Computed values

Within optB88-vdW//rev-vdW-DF2, the conversion of surface-bound TiCpCl3 and AlCl₃ into surface-bound TiCpCl2 and AlCl₄ on aluminum-terminated Al₃Ti(110) (remark: the same calculation in rev-vdW-DF2 missed its lab check; a lower path, on which other bonds change too, may exist) is found to have an activation energy relative to the separately adsorbed reactants of 0.53 eV.
Within HSE06 ΔSCF, a Hf atom (bonded to 5 O at 2.01 to 2.35 Å and 2 As at 2.80 to 2.96 Å; 1.1 Å into the amorphous HfO2 from the interface) in a stack of GaAs(110) with an overlayer of HfO₂ (remark: atoms' shifts narrowly missed their lab check; one small model of the interface; the frozen core made Hf's shifts 21% too large in test molecules) is found to have an EB − ⟨EB⟩ for Hf 4f (average taken inside the amorphous HfO₂) of -0.47 eV.
Within r2SCAN, a Ga atom (neighbours O at 1.85, 1.87, 1.96 and 2.24 Å; nearest metal Ga at 2.89 Å; 1.81 Å from the defect) with the most spin in its sphere at an O vacancy (charge +1; the missing O was bonded to 2 Ga and 1 Zn; nearest metals Ga at 1.8 Å, Ga at 1.9 Å, Zn at 2.6 Å, Ga at 3.5 Å and Ga at 3.8 Å) in amorphous gallium zinc oxide with an atomic Ga:Zn ratio of 1:1 (remark: not checked against measurements; a learned potential made the glass; this method's Ga and In couplings were 30 to 70% too small in two measured radicals; the isotropic part lacks core polarization; this form is never the stable one in HSE06) is found to have a ⁶⁹Ga isotropic HFC constant of 1254 MHz, a smallest-magnitude principal value of the ⁶⁹Ga hyperfine tensor of 1199 MHz, a principal value of A(⁶⁹Ga) with the second-largest magnitude of 1201 MHz and a ⁶⁹Ga HFC tensor principal value of greatest magnitude of 1363 MHz.
Within r²SCAN + Landauer transport, the hcp Ru (10-11)[1-210] symmetrical tilt grain boundary containing S (solute in place of Ru, solute density per area 2.53 nm⁻²) (remark: this method missed its lab check on pure metals' clean boundaries; may not be converged) is found to have an added area-specific resistance vs. the undoped boundary of 0.31 fΩ m², a resistance-area product of 0.595 fΩ m², a mean electron reflection probability of 49.1 % and a Landauer–Büttiker conductance per unit area of 0.8261 ×10¹⁵ S/m².